RuPd5 [P-62m], +3% uniaxial strain along [11-20], other dimensions held
functional: GGA-PBEsol
remark: without LO-TO splitting
highest zone-center phonon frequency: 217 cm-1

Y6Zn3Al2Ga [#71]
functional: GGA-PBEsol
bulk modulus: 69 GPa

La2Pt [I4/mcm], on the lattice of La2Ni
functional: GGA-PBEsol
resistivity times mean free path, ρλ (along c): 11.31 10⁻¹⁶ Ω m²

MgSn5 [P-62m], +2.25% uniaxial strain along [0001]
functional: HSE
remark: doubtful
energy relative to the unstrained cell: 2.112 meV/atom

Hf2GaN [#160], P = 7.5 GPa
functional: OFR2
volume: 14.6 Å³/atom

TaTiMoP3 [#146]
functional: TM
formation energy: -0.98 eV/atom

BaSrZn2In2 [#164]
functional: SG4
lowest optical phonon at the zone centre (negative if imaginary): 58.30 cm⁻¹

Ba2PoTe [#123]
functional: GGA-PBEsol
mean electronic relative permittivity: 6.679
long-wavelength refractive index (mean over directions): 2.584

RhCuAl2 [#123]
functional: WC
density of states within about 0.2 eV of the Fermi level: 0.292 states/eV per atom
mean Fermi velocity: 7.329 10⁵ m/s

Rh3In [#194]
functional: PET-MAD-S 1.6 (machine-learned potential)
volume: 15.1 Å³/atom

Ti3Pt2Si [#123], lattice parameters set to Ti3Pt2Ga values
functional: r²SCAN
mean distance to the nearest neighbour: 2.751 Å
mean distance from the Si site to its 12 nearest neighbours: 2.754 Å

CaMg2As2O8 [#147], lattice parameters set to CaMg2P2O8 values
functional: r2SCAN+rVV10
computed smallest direct gap: 4.787 eV

Cd3Ga2 [#164]
functional: HSE
computed band gap: 0.00 eV

TaPd2P2 [#164]
functional: SevenNet-0 (machine-learned potential)
lowest optical phonon at the zone centre (negative if imaginary): 46.65 cm⁻¹

LiCd2Ti6C3 [Cm]
functional: GGA-PBEsol
density: 5.295 g/cm³
mean distance to the nearest neighbour: 2.311 Å
lattice constant a: 5.264 Å
lattice constant b: 9.129 Å
lattice constant c: 7.458 Å
β of the conventional cell: 103.8 °

SrNiH6 [R-3m]
functional: AM05
elastic constant C13: 22.64 GPa
elastic constant C33: 59.19 GPa
elastic constant C44: 21.54 GPa
Poisson's ratio (Hill average): 0.238
longitudinal speed of sound in a polycrystal: 4.484 km/s
transverse speed of sound in a polycrystal: 2.630 km/s